First-principles data

In2AlGaSSe3 (space group Pm) was studied in PBEsol+D3(BJ), where its hole effective mass (harmonic mean over directions) equals 0.246 m_0 and its mixing enthalpy with respect to Pm In₂Ga₂SSe₃ and Pm In₂Al₂SSe₃ equals -6.286 meV/atom.
A nanosheet of SiSe₂ (space group P-4m2) (2-layer slab) was studied in LDA, where its hole effective mass (harmonic mean over directions) equals 0.530 m_0.